DFT results

| formula | space group | theory | remark | electron effective mass [m_0] |
|---|---|---|---|---|
| half-Heusler LiCaP | - | TASK | - | 0.66 |
| orthorhombic scandium indium nitride ScIn2N3 | Immm | LDA | - | 0.13 |
| orthorhombic CdZn3STe3 | Amm2 | HISS | - | 0.17 |
| tetragonal Na2Cd2F4BrCl | I4mm | r2SCAN+D4 | - | 0.42 |
| trigonal scandium silver selenide ScAgSe2 | P3m1 | HLE17 | - | 1.23 |
| monoclinic aluminum gallium telluride Al5GaTe6 | Cm | rVV10 | - | 0.20 |
| orthorhombic sodium gallium iodide Na2GaI3 | Immm | LDA | - | 0.30 |
| MgZn2Ga2O6 | R3m | PBEsol+U | - | 0.24 |
| Al5P2As2Sb | Imm2 | LDA | - | 0.35 |
| monoclinic Li2MgGeS2Se2 | C2 | r²SCAN | doubtful | 0.55 |
| tetragonal Cs2SnCl4Br2 | I4/mmm | PBEsol | - | 0.47 |
| MgSn5Te6 | C2/m | HSE06 | - | 0.20 |